First-principles data

Within PBEsol+U, CuFeP2O7 (P1, triclinic) is found to have an elastic modulus c44 of 66.9 GPa, an elastic modulus c55 of 72.3 GPa, an elastic modulus c66 of 32.8 GPa, an elastic modulus c15 of -5.7 GPa, an elastic modulus c25 of 22.0 GPa and an elastic modulus c35 of 20.2 GPa.
Within r2SCAN meta-GGA, beta-Li3PO4 (Pmn21) (at 600 K) is found to have a force from third-order IFCs as % of that from second-order IFCs at classical thermal displacements of 21, a percentage of the inverse lifetime of heat-carrying phonons due to four-phonon collisions of 12 and a coherence contribution to lattice thermal conductivity in percent of 10.